{"compound": "TiAlCoCu2", "space_group": "Cmcm, orthorhombic", "method": "EAM (force field)", "maximum zone-centre vibrational frequency of the computational cell [cm^-1]": 302.8}
{"compound": "Sc3AlGe2Se2", "space_group": "I4/mmm, tetragonal", "method": "SevenNet-0 (machine-learned potential)", "maximum zone-centre vibrational frequency of the computational cell [cm^-1]": 340.0}
{"compound": "Ti4Ag5Au", "space_group": "Amm2, orthorhombic", "method": "MACE-MPA-0 (machine-learned potential)", "maximum zone-centre vibrational frequency of the computational cell [cm^-1]": 221.9}
{"compound": "Zr2TiCo3Cu6", "space_group": "Fmmm, orthorhombic", "method": "SevenNet-l3i5 (machine-learned potential)", "maximum zone-centre vibrational frequency of the computational cell [cm^-1]": 253.4, "energy relative to the composition-weighted average of ZrCoCu2 and TiCoCu2 in their I4/mmm forms [meV atom⁻¹]": 11.66}
{"compound": "BiSb3O2S4", "space_group": "Cm", "method": "SevenNet-0 (machine-learned potential)", "maximum zone-centre vibrational frequency of the computational cell [cm^-1]": 584.3, "energy relative to the composition-weighted average of Bi2OS2 and Sb2OS2 in their C2/m forms [meV atom⁻¹]": 20.21}
{"compound": "Zn2HgBiI3", "space_group": "Pm, monoclinic", "method": "SevenNet-0 (machine-learned potential)", "maximum zone-centre vibrational frequency of the computational cell [cm^-1]": 182.1}
{"compound": "CaLaY2In8", "space_group": "R3m", "method": "MACE-MPA-0 (machine-learned potential)", "maximum zone-centre vibrational frequency of the computational cell [cm^-1]": 189.5, "energy relative to the composition-weighted average of CaY3In8 and CaLa3In8 in their R3m forms [meV atom⁻¹]": 7.240}
{"compound": "TiNb5Co3Ni3", "space_group": "Imm2, orthorhombic", "method": "PET-OMat-S (machine-learned potential)", "maximum zone-centre vibrational frequency of the computational cell [cm^-1]": 286.1}
{"compound": "LiCu2AgO4", "space_group": "Pmm2, orthorhombic", "method": "SevenNet-l3i5 (machine-learned potential)", "maximum zone-centre vibrational frequency of the computational cell [cm^-1]": 547.8}
{"compound": "SrPb3Cu2O6", "space_group": "C2, monoclinic", "method": "MACE-MPA-0 (machine-learned potential)", "maximum zone-centre vibrational frequency of the computational cell [cm^-1]": 458.9}
{"compound": "Hf6TiMnPd4", "space_group": "I4mm, tetragonal", "method": "SevenNet-0 (machine-learned potential)", "remark": "not the ground state", "maximum zone-centre vibrational frequency of the computational cell [cm^-1]": 211.5, "energy relative to the composition-weighted average of Hf3TiPd2 and Hf3MnPd2 in their P4mm forms [meV atom⁻¹]": 2.229}
{"compound": "Cs2NaLaBr4Cl2", "space_group": "I4/mmm, tetragonal", "method": "DFT (PBEsol)", "maximum zone-centre vibrational frequency of the computational cell [cm^-1]": 250.7}
{"compound": "BaCaPdO3", "space_group": "C2/c, monoclinic", "method": "MACE-MPA-0 (machine-learned potential)", "maximum zone-centre vibrational frequency of the computational cell [cm^-1]": 510.6}
{"compound": "Ti4Cu3Ag3", "space_group": "Amm2", "method": "PET-OMat-S (machine-learned potential)", "remark": "not the ground state", "maximum zone-centre vibrational frequency of the computational cell [cm^-1]": 232.7}
{"compound": "Na2MnH6", "space_group": "Fm-3m, cubic", "method": "DFT (r2SCAN)", "maximum zone-centre vibrational frequency of the computational cell [cm^-1]": 1782, "highest spin moment of any atom [μ_B]": 3.025, "Poisson's ratio (Voigt–Reuss–Hill average)": 0.229, "speed of sound (longitudinal, polycrystalline) [km/s]": 4.905, "speed of sound (shear waves, polycrystal) [km/s]": 2.908, "Debye temperature from elastic wave velocities [K]": 434.2}
{"compound": "CsBrClF", "space_group": "P63mc, hexagonal", "method": "SevenNet-l3i5+D3(BJ) (machine-learned potential)", "maximum zone-centre vibrational frequency of the computational cell [cm^-1]": 343.0}